First-principles data

r²SCAN+rVV10//rev-vdW-DF2 gives the reaction CH3OH* → CH3* + OH* on Ir(211) precovered with 1.6 (MeCp) per nm² (1.82 nm² cell) (remark: the same calculation in rev-vdW-DF2 missed its lab check on clean surfaces' barriers; a lower path, on which other bonds change too, may exist) a forward barrier Ea,fwd, referenced to the adsorbed reactant of 1.54 eV, an activation barrier for the back reaction starting from separately adsorbed products of 2.88 eV and a transition-state energy referenced to the vapor-phase reactant of 0.57 eV.
rev-vdW-DF2 predicts that the reaction Rh(EtCp)(cod)* → Rh(cyclo[C(CHCH3)CHCHCHCH])(cod)* + H* on Rh(211) (cod: 1,5-cyclooctadiene) (remark: this method missed its lab check; an adsorbate's ring lies on the surface, and has nearly left its metal) has a forward barrier Ea,fwd, referenced to the adsorbed reactant of 0.51 eV.
optB88-vdW//rev-vdW-DF2 predicts that the reaction Ru(cymene)(chd)* → Ru(cymene)* + chd* on Ru(0001) precovered with 3.8 NH per nm² (1.59 nm² cell, chd: 1,3-cyclohexadiene, cymene: p-cymene) (remark: the same calculation in rev-vdW-DF2 missed its lab check on clean surfaces' barriers; the path may rise further; only an estimate, as no saddle converged) has a forward barrier Ea,fwd, referenced to the adsorbed reactant of 1.49 eV.